DFT results

Ga$_{2}$AlInSb$_{3}$As in Pm, No. 6
functional: r²SCAN
mean distance d$_{avg}$ of the 4 nearest atoms from the Sb site: 2.693 Å

AlGa$_{3}$Sb$_{3}$As in Cm, No. 8
functional: r²SCAN
mean distance d$_{avg}$ of the 4 nearest atoms from the Sb site: 2.647 Å